DFT results

[r²SCAN, with a core hole] Ag2WO4 in P-1, element: W: average W 4f7/2 binding energy (core-hole method) = 33.43 eV, site-to-site spread in W 4f7/2 binding energy (max − min) = 0.12 eV